We ran r2SCAN on ZnCd4Te2Se3 (R3m, no. 160) and found that its ρ is 5.58 g cm⁻³, its decomposition energy (negative if stable) is 30 meV atom⁻¹ and its cohesive energy is 2.46 eV per atom.

We ran r2SCAN on Au3CuY3CaSi4 (P6_3/mmc, no. 194) and found that its ρ is 7.28 g cm⁻³, its decomposition energy (negative if stable) is 15 meV atom⁻¹, its cohesive energy is 4.76 eV per atom and its D(EF) is 0.25 per eV per atom.

When Au12Ba11As12 (P6_3/mcm, no. 193) (treated as non-magnetic) is calculated with r2SCAN, the ρ is 8.04 g cm⁻³, the cohesive energy is 3.80 eV per atom and the D(EF) is 0.136 per eV per atom.

When Mn4O7 (R-3, no. 148) is calculated with r2SCAN+U, the ρ is 4.48 g cm⁻³.

When HfCl2 (hafnium dichloride) (R3m, no. 160) is calculated with r2SCAN+rVV10, the ρ is 6.67 g cm⁻³, the decomposition energy (negative if stable) is 13 meV atom⁻¹ and the cohesive energy is 4.98 eV per atom.

We ran r2SCAN+U on Sr12CoMo11O48 (C2) and found that its ρ is 4.64 g cm⁻³ and its decomposition energy (negative if stable) is 31 meV atom⁻¹.

We ran r2SCAN on BaTiP2 (R-3m) and found that its ρ is 4.50 g cm⁻³, its decomposition energy (negative if stable) is 186 meV atom⁻¹, its cohesive energy is 4.47 eV per atom and its D(EF) is 0.21 per eV per atom.

We ran r2SCAN+rVV10 on NbCsSe2 (P-6m2, no. 187) and found that its ρ is 6.37 g cm⁻³ and its cohesive energy is 4.38 eV per atom.

We ran r2SCAN on LiGeTaWO8 (P-42_1m, no. 113) and found that its ρ is 7.35 g cm⁻³, its decomposition energy (negative if stable) is 22 meV atom⁻¹ and its cohesive energy is 6.11 eV per atom.

When TaSi2 (Cmcm) is calculated with r2SCAN, the ρ is 8.80 g cm⁻³, the cohesive energy is 6.02 eV per atom and the D(EF) is 0.367 per eV per atom. In the lab, TaSi2 (P6222) shows a density of 9.14 g/cm³ (given as specific gravity).

When H2SiCO (I4/m, no. 87) (treated as non-magnetic) is calculated with r2SCAN+rVV10, the ρ is 1.94 g cm⁻³ and the cohesive energy is 5.08 eV per atom.

We ran r2SCAN on AlNb3P6O24 (R3, no. 146) and found that its ρ is 3.09 g cm⁻³, its decomposition energy (negative if stable) is -22 meV atom⁻¹ and its cohesive energy is 5.94 eV per atom.

When SiSe2 (silicon diselenide) (C2/c, no. 15) is calculated with r2SCAN+D4, the ρ is 3.79 g cm⁻³ and the decomposition energy (negative if stable) is 26 meV atom⁻¹. As measured, SiSe2 (Ibam) has a density of 3.65 g/cm³.

When AlTiRu2 (I4/mmm, no. 139) is calculated with r2SCAN, the ρ is 8.31 g cm⁻³, the decomposition energy (negative if stable) is -3 meV atom⁻¹, the cohesive energy is 6.05 eV per atom and the D(EF) is 0.77 per eV per atom.

When BaLi2GeS4 (I-42m, no. 121) is calculated with r2SCAN, the ρ is 3.23 g cm⁻³, the decomposition energy (negative if stable) is -23 meV atom⁻¹ and the cohesive energy is 4.07 eV per atom. In the lab, it shows a density of 3.303 g/cm³ (tetragonal, calculated from X-ray cell).

When AlGaP2 (Pna2_1, no. 33) is calculated with r2SCAN, the ρ is 3.22 g cm⁻³, the decomposition energy (negative if stable) is 11 meV atom⁻¹ and the cohesive energy is 3.92 eV per atom.

We ran r2SCAN on Mg2Sn3O8 (P4332) and found that its ρ is 5.36 g cm⁻³, its decomposition energy (negative if stable) is 56 meV atom⁻¹ and its cohesive energy is 4.92 eV per atom.

We ran r2SCAN on Ga4BeCo5 (P4/mmm, no. 123) and found that its ρ is 8.74 g cm⁻³, its decomposition energy (negative if stable) is 12 meV atom⁻¹, its cohesive energy is 4.05 eV per atom and its D(EF) is 0.25 per eV per atom.

We ran r2SCAN on Sn2TiO4 (P4_2/mbc, no. 135) and found that its ρ is 5.38 g cm⁻³, its decomposition energy (negative if stable) is 23 meV atom⁻¹ and its cohesive energy is 5.43 eV per atom.

When Nb4Ga19ZnPO40 (P1, no. 1) is calculated with r2SCAN, the ρ is 5.53 g cm⁻³, the decomposition energy (negative if stable) is 64 meV atom⁻¹ and the cohesive energy is 5.23 eV per atom.

We ran r2SCAN+rVV10 on CsRbBa3IrTa3O13 (Cmcm) and found that its ρ is 8.26 g cm⁻³, its decomposition energy (negative if stable) is 50 meV atom⁻¹ and its cohesive energy is 6.39 eV per atom.

When CdI2-type nickel ditelluride is calculated with r2SCAN, the ρ is 7.43 g cm⁻³, the decomposition energy (negative if stable) is -20 meV atom⁻¹, the cohesive energy is 3.29 eV per atom and the D(EF) is 0.51 per eV per atom. Experiment gives NiTe2 (P-3m1) a density of 7.72 g/cm³ (melonite).

We ran r2SCAN+U on Cr2Ti2O7 (Pc) and found that its ρ is 4.59 g cm⁻³ and its decomposition energy (negative if stable) is 15 meV atom⁻¹.

We ran r2SCAN on Ti3Ca4O10 (Pbca, no. 61) and found that its ρ is 3.88 g cm⁻³, its decomposition energy (negative if stable) is 7 meV atom⁻¹ and its cohesive energy is 6.40 eV per atom.

We ran r2SCAN+rVV10 on Zr2TeS3 (P-3m1, no. 164) and found that its ρ is 4.42 g cm⁻³, its decomposition energy (negative if stable) is 20 meV atom⁻¹ and its cohesive energy is 5.54 eV per atom.

We ran r2SCAN on Cs2Cd3S4 (C222) and found that its ρ is 4.51 g cm⁻³, its decomposition energy (negative if stable) is 49 meV atom⁻¹ and its cohesive energy is 2.84 eV per atom.

We ran r2SCAN on BiZnTi2 (P4/mmm, no. 123) and found that its ρ is 8.17 g cm⁻³, its cohesive energy is 3.31 eV per atom and its D(EF) is 0.642 per eV per atom.

We ran r2SCAN+rVV10 on ReTeSe (F-43m, no. 216) and found that its ρ is 9.74 g cm⁻³ and its decomposition energy (negative if stable) is 14 meV atom⁻¹.

When Al29Zr10 (C2/m, no. 12) (treated as non-magnetic) is calculated with r2SCAN, the ρ is 4.10 g cm⁻³, the cohesive energy is 4.62 eV per atom and the D(EF) is 0.311 per eV per atom.

When Ca4ThGe3 (P-31m) is calculated with r2SCAN, the ρ is 4.47 g cm⁻³, the decomposition energy (negative if stable) is 68 meV atom⁻¹, the cohesive energy is 3.94 eV per atom and the D(EF) is 0.18 per eV per atom.

When CaBiOBr2F (P4/nmm) is calculated with r2SCAN, the ρ is 5.75 g cm⁻³, the decomposition energy (negative if stable) is 2 meV atom⁻¹ and the cohesive energy is 4.05 eV per atom.

We ran r2SCAN+rVV10 on orthorhombic silver indium sulfide and found that its ρ is 4.91 g cm⁻³, its decomposition energy (negative if stable) is -9 meV atom⁻¹ and its cohesive energy is 3.55 eV per atom. In the lab, AgInS2 (chalcopyrite, I-42d) shows a density of 5 g/cm³ (X-ray).